DFT results

compound	symmetry	system	functional	remark	result
AuSbSe2	P3m1	-	PBE	doubtful	DOS within ~0.2 eV of EF 0.021 states/eV per atom
Ge3SiO8	C2/m	-1.6% uniaxial strain along [001]	rev-vdW-DF2	-	conduction-band effective mass 0.28 m_e